First-principles data

Task: estimate the MACE-MPA-0 (machine-learned potential) result for tetragonal In<sub>2</sub>Mn<sub>2</sub>NbTa<sub>3</sub> (space group I4/mmm).
Answer: V/N 17 Å3/atom